DFT results

Within r2SCAN, ZrMn$_2$ (Fd$\bar{3}$m, #227) (remark: doubtful) is found to have a density of 7.414 g/cm³, a mean distance to the nearest neighbour of 2.661 Å, a lattice constant a of 7.116 Å and a mean distance from the Mn site to its 6 nearest neighbours of 2.516 Å. Ba$_2$InReO$_6$ (Fm$\bar{3}$m, #225) was studied in vdW-DF-C09, where its density of states within about 0.2 eV of the Fermi level equals 0.406 states/eV per atom, its spin polarisation near the Fermi level equals 99.39 % and its largest spin moment on one atom equals 1.339 μB. Within r2SCAN, CsTlOs$_4$O$_{12}$ (I$\bar{4}$m2, #119) is found to have a theoretical band gap of 0.00 eV. Li$_2$SrTaNbO$_7$ (I4mm, #107) was studied in HSE06@PBE, where its theoretical smallest direct gap equals 4.003 eV. An isolated sheet of GeBiSbSe$_4$ was studied in PBE, where its electron affinity equals 4.77 eV. An isolated sheet of MoSSe (ε$_{biax}$ = -2% in plane) was studied in PBEsol, where its theoretical band gap equals 1.60 eV. Na$_5$MnO$_5$ (C2/c, #15) (non-spin-polarized) was studied in HSE06, where its theoretical smallest direct gap equals 1.636 eV. CdHgTe$_2$ (P3m1, #156) (under biaxial strain of -2% in the (0001) plane) was studied in TPSS, where its volume equals 35.5 Å³ per atom. Within rev-vdW-DF2, GeSi$_3$C$_3$Sn (P3m1, #156) (pressurized to 6 GPa) is found to have a lattice constant a of 3.054 Å, a lattice constant c of 13.26 Å, a density of 4.832 g/cm³, a mean distance to the nearest neighbour of 1.986 Å, a shortest distance from Ge to its first shell of neighbours of 2.459 Å and a longest distance from Ge to its first shell of neighbours of 2.459 Å. HfPN$_3$ (Amm2, #38) was studied in PBEsol, where its volume equals 14.3 Å³ per atom. Ni4Cd3Ge3 (P2/m) was studied in PET-OMat-S (machine-learned potential), where its bulk modulus equals 100 GPa. Within PBE+D3(BJ), HfZrSnSe$_6$ (P3m1, #156) (remark: doubtful: the gap is so narrow that the bands may be inverted) is found to have a hole mass (harmonic mean over directions) of 0.443 m_e.